First-principles data

According to HSE06, CaMgHg2Al2 (P-3m1) has a calculated band gap of 0.00 eV.

According to AK13, Cr2BaO5 (Pmmn, #59) (+4.5% [001] uniaxial strain) has a calculated band gap of 0.99 eV.

According to r2SCAN, AlLaF6 (Fm-3m, #225) (-2% [110] uniaxial strain) has a calculated band gap of 7.26 eV.

According to PBEsol, Fe6SiGe (P4/mmm, #123) (ferromagnetic (100) planes stacked antiferromagnetically) has a calculated band gap of 0.00 eV.

According to PBEsol, SrMgYTaO6 (F-43m) (on the lattice of BaMgYTaO6) has a calculated band gap of 3.09 eV.

According to vdW-DF-cx, Al4Pt5PdCa2 (Cmmm, #65) has a calculated band gap of 0.00 eV.

According to B3PW91, Al3Si5N9O (Pbcm, #57) has a calculated band gap of 2.97 eV.

At the HSEsol level, SnCr6Si (P3, #143) shows a calculated band gap of 0.00 eV.

According to r2SCAN, Mo5Ta3 (R32, #155) has a calculated band gap of 0.00 eV.

According to HISS, Ga6Ni2Co3Rh (I4/mmm, #139) has a calculated band gap of 0.00 eV.

According to r2SCAN, Fe4MnV (F-43m, #216) (remark: doubtful) has a calculated band gap of 0.00 eV.

At the HSE06 level, Sc3Ga2N5 (C2/m, #12) ((010) biaxial strain, ε = +2%) shows a calculated band gap of 2.25 eV.

According to PBEsol, CaRuPb2O6 (R-3) (R-3 order with 50% unlike pairs) has a calculated band gap of 0.00 eV.

At the HSE06 level, ScSnBr5 (Immm) shows a calculated band gap of 2.64 eV.

According to r2SCAN, GaInLa2C2O2 (P3m1, #156) has a calculated band gap of 1.60 eV.

At the LDA level, YCoIn5 (P4/mmm) (+2.4% uniaxial strain along [001]) shows a calculated band gap of 0.00 eV.

According to PBEsol+DMFT, RhMn3 (P-4m2, #115) (+3.6% [001]/[110] shear strain) has a calculated band gap of 0.00 eV.

At the HSE06 level, Li3Au4 (Immm, #71) shows a calculated band gap of 0.00 eV.

At the r²SCAN0 level, CuGeF4 (C2/c, #15) (pressurized to 3 GPa) shows a calculated band gap of 4.63 eV.

According to HSE06, NbMo3Se2Te6 (P3m1) has a calculated band gap of 0.00 eV.

At the r²SCAN-L level, Ga3PAsSb (P3m1, #156) (ordered, space group P3m1, 33% unlike pairs) shows a calculated band gap of 0.00 eV.

According to HSE06, Rb2ReCl6 (Fm-3m) has a calculated band gap of 2.91 eV.

According to HSE06, Sn2Cu5In (Pmm2, #25) has a calculated band gap of 0.00 eV.

According to LDA, a 2D slab of SnNbSe4 (+1% equibiaxial in-plane strain) has a calculated band gap of 0.00 eV.